WC-type tantalum(III) nitride, electrons in the conduction band
functional: HSE06 + spin-orbit coupling
highest power factor over relaxation time (300 K): 8.8 ×10¹⁰ W/(m K² s)
highest power factor over relaxation time (600 K): 20 ×10¹⁰ W/(m K² s)
highest power factor over relaxation time (900 K): 32 ×10¹⁰ W/(m K² s)

CaCo2P2 [I4/mmm]
functional: r2SCAN meta-GGA
rms displacement along one axis at 0 K (Ca): 0.046 Å
rms displacement along one axis at 0 K (Co): 0.039 Å
rms displacement along one axis at 0 K (P): 0.045 Å

NiMnF6 [R-3]
functional: r²SCAN+U
rms displacement along one axis at 0 K (Ni): 0.040 Å
rms displacement along one axis at 0 K (Mn): 0.036 Å
rms displacement along one axis at 0 K (F): 0.061 Å

ZnNi2AsO6 [P1]
functional: r²SCAN+U and HSE06
remark: signs depend on the cell's orientation
piezoelectric stress coefficient (e21): 0.54 C/m²
piezoelectric stress coefficient (e22): -0.97 C/m²
piezoelectric stress coefficient (e23): -0.07 C/m²
piezoelectric stress coefficient (e24): -0.32 C/m²
piezoelectric stress coefficient (e25): -0.40 C/m²
piezoelectric stress coefficient (e26): 0.63 C/m²

YbCu4Ag [F-43m]
functional: r2SCAN meta-GGA
highest mode slope: 5.9 cm-1/GPa
highest mode Gruneisen parameter: 2.32
least Gruneisen parameter of modes from 50 cm-1: 0.8
bulk modulus: 110 GPa

half-Heusler HoNiBi, p-type conduction
functional: HSE06 hybrid DFT
highest power factor over relaxation time (300 K): 8.2 ×10¹⁰ W/(m K² s)
highest power factor over relaxation time (600 K): 21 ×10¹⁰ W/(m K² s)
highest power factor over relaxation time (900 K): 36 ×10¹⁰ W/(m K² s)

caesium hexafluoroantimonate [R-3], p-type conduction
functional: HSE06 + spin-orbit coupling
remark: The holes are so heavy that they may hop rather than move in bands, which the calculation assumes
highest power factor over relaxation time (300 K): 8.9 ×10¹⁰ W/(m K² s)
highest power factor over relaxation time (600 K): 7.8 ×10¹⁰ W/(m K² s)
highest power factor over relaxation time (900 K): 6.7 ×10¹⁰ W/(m K² s)

Ag6HfF12 [R-3]
functional: r2SCAN meta-GGA
remark: may be too low, without LO-TO splitting
highest phonon frequency: 591 cm-1

4H-SnSe2 [P63mc]
functional: r²SCAN+rVV10
spontaneous polarisation: 0.0 μC/cm²
switching barrier upper bound: 6.9 meV/atom
polar well depth upper bound: 6.9 meV/atom
non-polar reference's energy above the crystal: 6.9 meV/atom

Ga4SnO7 [Pmn2_1]
functional: r2SCAN meta-GGA
rms displacement at 298 K (Ga, a): 0.087 Å
rms displacement at 298 K (Ga, b): 0.086 Å
rms displacement at 298 K (Ga, c): 0.098 Å
rms displacement at 298 K (Sn, a): 0.098 Å
rms displacement at 298 K (Sn, b): 0.102 Å
rms displacement at 298 K (Sn, c): 0.100 Å

Ba2HfTiN4 [P4mm]
functional: r2SCAN meta-GGA
rms displacement along one axis at 0 K (Ba): 0.038 Å
rms displacement along one axis at 0 K (Hf): 0.027 Å
rms displacement along one axis at 0 K (Ti): 0.037 Å
rms displacement along one axis at 0 K (N): 0.059 Å

KAl(CO3)2 [R-3], at 300 K
functional: r2SCAN meta-GGA
lattice thermal conductivity within one 100 nm grain (a): 5.6 W/(m K)
lattice thermal conductivity within one 100 nm grain (b): 5.6 W/(m K)
lattice thermal conductivity within one 100 nm grain (c): 1.3 W/(m K)